Task: estimate the r2SCAN+rVV10 result for the reaction O(surface) + 2 HCl(g) → 2 Cl(surface) + H2O(g) on initially bare α-Al2O3(1-102), after replacing 1.6 O per nm² by 2 Cl each (1.22 nm² cell) (remark: not checked against measurements; a rebuilt layer, which a real surface needn't reach).
Answer: ΔE_r averaged over coverage from 0 to this value -1.27 eV and average ΔE of reaction over the coverage range from 0.8 per nm² to the present coverage -1.41 eV